Calculated properties

## monoclinic LiMgMn3Si8B48 [Pm], transition: Curie
r2SCAN results
energy of disordered spins above the order: 26 meV per spin
share of their size that disordered spins keep: 100 %
change of pressure as the spins disorder: 0.0 GPa